First-principles data

Task: estimate the r²SCANh result for tetragonal Ca3AsBrCl2 (P4/mmm).
Answer: volume 28.0 Å³/atom

Task: estimate the PET-OMat-S (machine-learned potential) result for tetragonal CaBeO2 (I-42d) (+1.5% biaxial strain parallel to (001)).
Answer: volume 10.5 Å³/atom